Simulation summary

PBE gives HfSn3Se8 (hafnium tin selenide) (No. 121) an electronic DOS in a window of about ±0.4 eV centered on the Fermi energy of 0.329 states/eV per atom. rev-vdW-DF2 predicts that GeScGa3Te7 (No. 156) has an electronic DOS in a window of about ±0.4 eV centered on the Fermi energy of 0.376 states/eV per atom. rev-vdW-DF2 predicts that TaMo3SeTe7 (No. 156) (remark: doubtful) has an electronic DOS in a window of about ±0.4 eV centered on the Fermi energy of 0.285 states/eV per atom. r2SCAN predicts that Al2B4N5P (No. 8) has an electronic DOS in a window of about ±0.4 eV centered on the Fermi energy of 0.080 states/eV per atom. RPBE gives MoRuPt4Si6 (molybdenum ruthenium platinum silicide) (No. 6) (applied [010]–[001] shear of +3.38%) an electronic DOS in a window of about ±0.4 eV centered on the Fermi energy of 0.290 states/eV per atom. PBE gives HfTi7Si8 (Cm) (-2.4% uniaxial strain along [010]) an electronic DOS in a window of about ±0.4 eV centered on the Fermi energy of 0.410 states/eV per atom. r2SCAN predicts that GeS (No. 194) has an electronic DOS in a window of about ±0.4 eV centered on the Fermi energy of 0.095 states/eV per atom. RPBE predicts that YCo4Al8 intermetallic (No. 139) (remark: doubtful) has an electronic DOS in a window of about ±0.4 eV centered on the Fermi energy of 0.670 states/eV per atom.